{"formula": "Os2Ge3", "sg": "P-4c2", "lab value": "Os2Ge3 (orthorhombic Ru2Ge3 type, Pbcn): density 12.82 g/cm³ (X-ray density)", "xc": "r2SCAN+rVV10", "density [g/cm3]": 12.93, "E_compound − E_competing phases [meV per atom]": 12, "cohesive energy of the solid [eV atom⁻¹]": 5.93}
{"formula": "HoPdGa4", "sg": "Cmcm", "xc": "DFT-r2SCAN", "density [g/cm3]": 8.54, "E_compound − E_competing phases [meV per atom]": 29, "D(EF) [per eV per atom]": 0.25}
{"formula": "D022-ScAl3", "sg": "I4/mmm", "lab value": "ScAl3 (Pm-3m): density 3.032 g/cm³ (X-ray density)", "xc": "r2SCAN+rVV10", "density [g/cm3]": 2.99, "cohesive energy of the solid [eV atom⁻¹]": 4.24, "D(EF) [per eV per atom]": 0.469}
{"formula": "ordered Mg0.6Hg0.4Te", "sg": "I-4m2", "xc": "r2SCAN+rVV10", "density [g/cm3]": 5.44, "E_compound − E_competing phases [meV per atom]": 8, "cohesive energy of the solid [eV atom⁻¹]": 2.60}
{"formula": "Ti6Sn5", "sg": "P63/mmc", "xc": "DFT-r2SCAN", "density [g/cm3]": 6.90, "E_compound − E_competing phases [meV per atom]": -13, "cohesive energy of the solid [eV atom⁻¹]": 4.43, "D(EF) [per eV per atom]": 0.65}
{"formula": "La2Ir2Si", "sg": "C2/c", "xc": "DFT-r2SCAN", "density [g/cm3]": 10.55, "E_compound − E_competing phases [meV per atom]": 56, "cohesive energy of the solid [eV atom⁻¹]": 6.28, "D(EF) [per eV per atom]": 0.59}
{"formula": "La8Bi3Sb3", "sg": "C2", "xc": "DFT-r2SCAN", "density [g/cm3]": 7.36, "E_compound − E_competing phases [meV per atom]": 21, "cohesive energy of the solid [eV atom⁻¹]": 4.51, "D(EF) [per eV per atom]": 0.96}
{"formula": "BaIn", "sg": "Pm-3m", "case": "without spin polarization", "xc": "DFT-r2SCAN", "density [g/cm3]": 5.40, "D(EF) [per eV per atom]": 0.721}